## IrRhPt4Al8 (P2/m)
DFT (r2SCAN) results
average distance from Rh to its 14 nearest neighbors: 2.770 Å
average distance from Ir to its 14 nearest neighbors: 2.772 Å